Simulation summary

formula  symmetry  method  remark  energy of mixing from Bi3As5Te6 and Sb3As5Te6 in the Pm structure [meV/atom]
Bi2SbAs5Te6  Pm  DFT-LDA  doubtful: it relaxed to a cell whose proportions differ from the given one's by over 8%  -1.786